When OsC2O2I3 (P1, triclinic) is calculated with r2SCAN+D3, the density is 4.61 g/cm^3.

We ran r2SCAN meta-GGA on Pt3Mg5Pr (Amm2, orthorhombic) and found that its density is 7.87 g/cm^3, its energy relative to competing phases is 33 meV atom⁻¹ and its electronic density of states at the Fermi level N(E_F) is 0.44 per eV per atom.

When Ir3Se2I5 (P-1, triclinic) is calculated with r2SCAN+D4, the density is 7.88 g/cm^3.

When K2AgAsSe4 (Fddd) is calculated with r2SCAN+rVV10, the density is 4.12 g/cm^3 and the E_coh is 3.03 eV/atom.

We ran r2SCAN meta-GGA on Al4NiY2Si2 (I4/mmm, tetragonal) and found that its density is 4.13 g/cm^3, its energy relative to competing phases is -20 meV atom⁻¹, its E_coh is 4.72 eV/atom and its electronic density of states at the Fermi level N(E_F) is 0.33 per eV per atom.

When Y2BiO3Br3 (P4/nmm) is calculated with r2SCAN+rVV10, the density is 6.10 g/cm^3, the energy relative to competing phases is 2 meV atom⁻¹ and the E_coh is 5.30 eV/atom.

When RbTlS2O8 (R32, rhombohedral) is calculated with r2SCAN meta-GGA, the density is 4.45 g/cm^3, the energy relative to competing phases is 13 meV atom⁻¹ and the E_coh is 4.12 eV/atom.

Experimentally, Na2ZnSiO4 (Pc) has a density of 3.4 g/cm³ (single crystal). We ran DFT (PBE) on Na2ZnSiO4 (Pc) and found that its density is 3.25 g/cm^3, its energy relative to competing phases is -20 meV atom⁻¹ and its E_coh is 4.67 eV/atom.

When Co2BS4 (Fd-3m) is calculated with DFT (PBE), the density is 4.53 g/cm^3, the energy relative to competing phases is 173 meV atom⁻¹, the E_coh is 4.35 eV/atom and the electronic density of states at the Fermi level N(E_F) is 0.44 per eV per atom.

When Cs2TlSbCl6 (Fm-3m) is calculated with r2SCAN meta-GGA, the density is 3.69 g/cm^3, the energy relative to competing phases is 17 meV atom⁻¹ and the E_coh is 2.98 eV/atom.

When CdRu2La2 (P4/mbm, tetragonal) is calculated with r2SCAN meta-GGA, the density is 8.39 g/cm^3, the E_coh is 4.46 eV/atom and the electronic density of states at the Fermi level N(E_F) is 0.85 per eV per atom.

We ran r2SCAN meta-GGA on SmMg16Al12 (I-43m) and found that its density is 2.49 g/cm^3, its energy relative to competing phases is 5 meV atom⁻¹ and its electronic density of states at the Fermi level N(E_F) is 0.43 per eV per atom.

We ran DFT (PBE) on Lu3HgN (Pm-3m) and found that its density is 12.03 g/cm^3, its energy relative to competing phases is -44 meV atom⁻¹, its E_coh is 4.52 eV/atom and its electronic density of states at the Fermi level N(E_F) is 0.18 per eV per atom.

When rubidium metaarsenite (RbAsO2) (Pbcm, orthorhombic) is calculated with DFT (PBE), the density is 3.68 g/cm^3, the energy relative to competing phases is -38 meV atom⁻¹ and the E_coh is 4.01 eV/atom.

When Zn9ZrLa2 (R3m, rhombohedral) is calculated with r2SCAN meta-GGA, the density is 7.20 g/cm^3, the energy relative to competing phases is 78 meV atom⁻¹, the E_coh is 2.53 eV/atom and the electronic density of states at the Fermi level N(E_F) is 0.55 per eV per atom.

When IrTm2Li3 (P4/mmm, tetragonal) is calculated with DFT (PBE), the density is 7.04 g/cm^3, the energy relative to competing phases is 111 meV atom⁻¹ and the electronic density of states at the Fermi level N(E_F) is 0.65 per eV per atom.

When ZnAgLaAs2 (P3m1, trigonal) is calculated with r2SCAN+rVV10, the density is 6.82 g/cm^3, the energy relative to competing phases is 29 meV atom⁻¹ and the E_coh is 3.85 eV/atom.

When FeCa2BaTe4I (I4/mcm, tetragonal) is calculated with DFT (PBE), the density is 5.17 g/cm^3, the energy relative to competing phases is 178 meV atom⁻¹ and the E_coh is 3.51 eV/atom.

When FeNaCs2As2 (Ibam, orthorhombic) is calculated with r2SCAN meta-GGA, the density is 4.47 g/cm^3, the energy relative to competing phases is -21 meV atom⁻¹ and the E_coh is 2.64 eV/atom.

We ran r2SCAN+U+rVV10 on FeTl3Cl5 (Cmcm, orthorhombic) and found that its density is 5.99 g/cm^3.

When Sn2Ir2ZrSb (P3m1, trigonal) is calculated with r2SCAN meta-GGA, the density is 10.83 g/cm^3, the energy relative to competing phases is 26 meV atom⁻¹, the E_coh is 5.51 eV/atom and the electronic density of states at the Fermi level N(E_F) is 0.23 per eV per atom.

We ran r2SCAN meta-GGA on SrRbBr3 (Pnma, orthorhombic) and found that its density is 3.54 g/cm^3, its energy relative to competing phases is 9 meV atom⁻¹ and its E_coh is 3.57 eV/atom.

We ran DFT (PBE) on PbTi3 (Pm-3m, cubic) and found that its density is 7.78 g/cm^3, its energy relative to competing phases is 39 meV atom⁻¹, its E_coh is 4.72 eV/atom and its electronic density of states at the Fermi level N(E_F) is 1.38 per eV per atom.

When MnBa2TeO6 (Fm-3m, cubic) is calculated with r2SCAN meta-GGA, the density is 6.62 g/cm^3, the energy relative to competing phases is 36 meV atom⁻¹ and the E_coh is 4.98 eV/atom.

When PtKTe2 (C2/m, monoclinic) is calculated with DFT (PBE), the density is 6.39 g/cm^3, the energy relative to competing phases is 48 meV atom⁻¹ and the E_coh is 3.42 eV/atom.

Experimentally, CuO (C2/c) has a cohesive energy of 744.8 kJ/mol (standard enthalpy of atomisation at 298 K). Experimentally, CuO (tenorite, C2/c) has a density of 6.515 g/cm³ (from X-ray cell). When copper monoxide (CuO) (P4_2/mmc, tetragonal) is calculated with r2SCAN+rVV10, the density is 6.20 g/cm^3 and the E_coh is 4.28 eV/atom.

We ran r2SCAN meta-GGA on Li2NiBr4 (Cmmm) and found that its density is 4.13 g/cm^3, its energy relative to competing phases is 12 meV atom⁻¹ and its E_coh is 3.16 eV/atom.

When CoLuH6 (R-3m, rhombohedral) is calculated with r2SCAN meta-GGA, the density is 7.15 g/cm^3, the energy relative to competing phases is -10 meV atom⁻¹ and the E_coh is 3.24 eV/atom.

When Fe3CuO6 (R-3, rhombohedral) is calculated with r2SCAN meta-GGA, the density is 5.54 g/cm^3, the energy relative to competing phases is 15 meV atom⁻¹ and the E_coh is 4.90 eV/atom.

When cesium silicofluoride (Cs2SiF6) (Fm-3m, cubic) is calculated with r2SCAN meta-GGA, the density is 3.86 g/cm^3, the energy relative to competing phases is -89 meV atom⁻¹ and the E_coh is 4.69 eV/atom.

We ran r2SCAN+U on NiMnSc2O6 (P21/c) and found that its density is 5.05 g/cm^3 and its energy relative to competing phases is 22 meV atom⁻¹.

When HfMoO4(TeO3) (P21/m) is calculated with r2SCAN+D4, the density is 5.08 g/cm^3 and the energy relative to competing phases is 25 meV atom⁻¹.